First-principles data

1. PtRb$_{2}$Br$_{3}$Cl in Amm2, #38: r2SCAN+rVV10 electron DOS mass m$_{de}$ 1.2 m₀, CB effective density of states at 300 K 3.2e+19 cm⁻³, E$_{CB2}$ − E$_{CB1}$ 3.30 eV, effective mass of holes 7.0 m₀, hole density-of-states effective mass 8.9 m₀, effective density of states at the valence band edge at 300 K 6.6e+20 cm⁻³